Simulation summary

Q: What does PBEsol on r2SCAN geometries give for one impact of a neutral 25 eV Ar atom on H/Si(100)-(2×1) at 1 ML, one H on every dimer atom, with 6.8 per nm² of the H exchanged for F (incident along the normal, aimed at a point 0.1 Å from the highest Si atom, on a line that passes 0.59 Å from F 1.5 Å above the top and 0.10 Å from Si at the top, slab at 0 K) (remark: not checked against measurements; one trajectory, not a mean)?
A: The lasting energy change (of the relaxed slab and whatever left it, at rest, over the untouched slab and the free projectile) is 2.93 eV.